First-principles data

Formula & Symmetry & Case & Method & Mean atomic volume [Å3/atom] \\
\hline
LaNiPdAs₂ & No. 119 & biaxial ε∥ = +1.5%, (110) plane & HSE06 & 18.5 \\
La₂Se₃ & No. 164 & - & LDA & 28.1 \\
SrRhSi₃ & No. 107 & - & HSE06 & 17.9 \\
LiGa₂Ge & No. 123 & - & r2SCAN & 16.6 \\